Compound  Case  Method  Remark  Result
hydroxylated monoclinic HfO2(001), with 7.6 bridging OH per nm²  surface O atom (bonded to 2 Hf, and to Zr of the adsorbate; 0.1 Å below the adsorbate-free surface's top heavy atom; one of 2 alike) beside reacted ZrCp(NMe2)3 (turned into C11H24N3Zr (with H from the slab, on Hf and O)), coverage 0.95 per nm²  r2SCAN ΔSCF on r2SCAN+rVV10 geometries  its lab check passed, but had no case like this; other products may be lower  O 1s BE (vs. E_vac of the adsorbate-free surface, one-point calibration to experiment) 534.78 eV; O 1s relative binding energy (substrate line set to zero) -0.52 eV; O 1s initial-state shift vs. the substrate line -0.38 eV; core-hole screening contribution to the O 1s BE shift relative to the substrate signal -0.14 eV
α-cristobalite SiO2(101) surface with 4.9 single silanol groups per nm²  O atom (in C10H24N3O3W; bonded to 2 O) of the adsorbed product of the step O-W(NtBu)2(NMe2)* + O3 → O-W(NtBu)2(NMeCH2-OOOH)* (earlier: W(NtBu)2(NMe2)2 binds at O-H and loses NMe2 as HNMe2), surface coverage 0.61 nm⁻²  PBEsol ΔSCF on r2SCAN+rVV10 geometries  its lab check passed, but had no case like this; the product may have lower forms; less sure, as electrons probably drifted into a level that the hole pulls down  O 1s BE (vs. E_vac of the adsorbate-free surface, one-point calibration to experiment) 540.86 eV; O 1s relative binding energy (substrate line set to zero) 2.92 eV
ZnO(0001) (wurtzite, hydroxylated, 5.6 bridging OH/nm²)  surface O atom (bonded to H and Zn; accepting an H bond from O; 0.6 Å above the adsorbate-free surface's top heavy atom) beside the adsorbed product of the step O-H* + ZrCp(NMe2)3 → O-Zr(C5H5)(NMe2)2* + HNMe2, surface coverage 0.92 nm⁻²  r2SCAN ΔSCF on r2SCAN+rVV10 geometries  its lab check passed, but had no case like this; the slab has an unscreened polarization field; the slab's own field lowers the top's lines by roughly 0.2 eV against the substrate's; the product may have lower forms  O 1s BE (vs. E_vac of the adsorbate-free surface, one-point calibration to experiment) 533.76 eV; O 1s relative binding energy (substrate line set to zero) 0.49 eV; O 1s initial-state shift vs. the substrate line -0.61 eV
monoclinic ZrO2(-111) hydroxylated to 4.5 bridged OH groups/nm²  surface O atom (bonded to H and Zr, and to Mo of the adsorbate; 0.2 Å above the adsorbate-free surface's top heavy atom) beside intact adsorbed MoOCl4, surface coverage 0.75 nm⁻²  r2SCAN ΔSCF on r2SCAN+rVV10 geometries  its lab check passed, but had no case like this; a bond of the surface opens  O 1s BE (vs. E_vac of the adsorbate-free surface, one-point calibration to experiment) 536.41 eV; O 1s relative binding energy (substrate line set to zero) 1.75 eV; O 1s initial-state shift vs. the substrate line 1.24 eV; core-hole screening contribution to the O 1s BE shift relative to the substrate signal 0.51 eV